First-principles data

ordered HfSSe0.5Te0.5 in Pm, No. 6 by DFT-LDA -> DOS near E_F (about ±0.4 eV) 0.183 states/eV per atom
Ti2InC MAX phase by revTPSS -> DOS near E_F (about ±0.4 eV) 0.364 states/eV per atom
In2GaSeS3 in P3m1, No. 156 by r2SCAN+D3(BJ) -> DOS near E_F (about ±0.4 eV) 0.374 states/eV per atom
Sn2Ge5Si in R3m by r2SCAN meta-GGA -> DOS near E_F (about ±0.4 eV) 0.050 states/eV per atom
RhPtO4 in P3m1, No. 156, point defect N_{O} (site 2 of 4), 1 out of 16 by PBE+D3(BJ) (remark: doubtful) -> DOS near E_F (about ±0.4 eV) 0.514 states/eV per atom
TaC in I4/mmm, under -2% of biaxial strain in the (001) plane by DFT (PBE) (remark: doubtful: the k-mesh, or the interpolation on it, may be too coarse) -> DOS near E_F (about ±0.4 eV) 0.305 states/eV per atom
FeCo2Ni in P3m1, No. 156 by r2SCAN meta-GGA -> DOS near E_F (about ±0.4 eV) 0.707 states/eV per atom, spin polarization P close to the Fermi level -60.13 %, max. atomic spin moment m_s 2.809 μ_B
VWS2Se2, point defect Fe_{W} in a sheet, doped with 16.7% iron by vdW-DF2 (remark: doubtful) -> DOS near E_F (about ±0.4 eV) 0.392 states/eV per atom
ordered LaAl1.5In0.5 in Pmm2, No. 25, point defect Hg_{Al} (next to 3 Al), 1 out of 12 by r2SCAN meta-GGA -> DOS near E_F (about ±0.4 eV) 0.522 states/eV per atom
TaMoS2Se2 in P-6m2, No. 187, point defect As_{Se}, 1 out of 8 by DFT-LDA (remark: doubtful) -> DOS near E_F (about ±0.4 eV) 0.515 states/eV per atom
ordered Sn0.5Ge0.5Se2 in P2/m, No. 10, neutral point defect Se_{Ge}, +1.5% biaxial strain in the (100) plane (hexagonal {0001}), 24-atom supercell by rev-vdW-DF2 -> DOS near E_F (about ±0.4 eV) 0.225 states/eV per atom
Heusler TiRu2Al in Fm-3m, No. 225 by r2SCAN meta-GGA (remark: doubtful) -> DOS near E_F (about ±0.4 eV) 0.706 states/eV per atom
B2 LaZn, point defect Sr_{La}, 1 out of 16 by r2SCAN meta-GGA -> DOS near E_F (about ±0.4 eV) 0.906 states/eV per atom
WVS2Te2 in P3m1 by DFT-LDA -> DOS near E_F (about ±0.4 eV) 0.415 states/eV per atom, spin polarization P close to the Fermi level -19.44 %, max. atomic spin moment m_s 0.556 μ_B
ScGaAl2P4 in P4/mmm, No. 123, neutral point defect V_{P} (next to 4 Al, 1 Ga and 1 Sc), (001)-oriented, in-plane biaxial strain of +3%, supercell size 32 atoms by r2SCAN meta-GGA -> DOS near E_F (about ±0.4 eV) 0.203 states/eV per atom
ordered Ta0.5Nb0.5Ru3 in C2/m, No. 12 by DFT (PBE) -> DOS near E_F (about ±0.4 eV) 1.038 states/eV per atom
Pt2PbO4 in P-1, No. 2, point defect Sn_{Pt} (site 3 of 4), 1 out of 8 by DFT (PBEsol) -> DOS near E_F (about ±0.4 eV) 0.218 states/eV per atom
CaLi2 in I4_1/amd, No. 141, point defect La_{Ca}, 1 out of 8 by DFT (PBEsol) -> DOS near E_F (about ±0.4 eV) 0.818 states/eV per atom
Pt3TeSe5 in P3m1 by PBE+D3(BJ) -> DOS near E_F (about ±0.4 eV) 0.295 states/eV per atom
Au5Sb in R32, Bi substituting for Sb, 1 in 4 by TPSS -> DOS near E_F (about ±0.4 eV) 0.281 states/eV per atom
monoclinic BaBiO3 in C2/m, neutral Bi vacancy (site 1 of 2), 30-atom cell by r2SCAN meta-GGA -> DOS near E_F (about ±0.4 eV) 0.082 states/eV per atom
CuInSTe in R3m, No. 160, point defect Ni_{Cu}, 1 out of 7 by r2SCAN meta-GGA -> DOS near E_F (about ±0.4 eV) 0.275 states/eV per atom
C15 ZrV2, neutral point defect Zr_{V}, 24-atom supercell by r2SCAN+rVV10 -> DOS near E_F (about ±0.4 eV) 1.683 states/eV per atom
CsOs2O6 in I4_1/amd, No. 141, neutral point defect V_{Cs}, 36-atom supercell by r2SCAN meta-GGA -> DOS near E_F (about ±0.4 eV) 0.591 states/eV per atom
Mo6InAs in Pm-3, No. 200 by DFT (PBE) -> DOS near E_F (about ±0.4 eV) 0.545 states/eV per atom
ordered Na0.5Li0.5AuGe in Imm2, No. 44, neutral point defect V_{Na}, 24-atom supercell by DFT (PBE) -> DOS near E_F (about ±0.4 eV) 0.318 states/eV per atom
PtNi3Al4 in R3, No. 146, point defect Ga_{Al} (next to 6 Al, 6 Ni and 1 Pt), doped with 25% gallium by PW91 -> DOS near E_F (about ±0.4 eV) 0.283 states/eV per atom
NbMoCN in P3m1 by r2SCAN meta-GGA -> DOS near E_F (about ±0.4 eV) 0.318 states/eV per atom
ordered HfTe0.5Se1.5 in P3m1, No. 156 by DFT (PBE) -> DOS near E_F (about ±0.4 eV) 0.172 states/eV per atom
ordered InP0.5Sb0.5 in P3m1, No. 156, point defect S_{Sb}, doped with 11.1% sulfur by DFT (PBEsol) (remark: doubtful) -> DOS near E_F (about ±0.4 eV) 0.115 states/eV per atom
LaIrSi3 in I4mm, No. 107 by DFT (PBEsol) -> DOS near E_F (about ±0.4 eV) 0.319 states/eV per atom
CaIrO3 in Cmcm, Ta substituting for Ir, 1 in 6 by r2SCAN meta-GGA -> DOS near E_F (about ±0.4 eV) 0.259 states/eV per atom, spin polarization P close to the Fermi level -46.16 %, max. atomic spin moment m_s 0.401 μ_B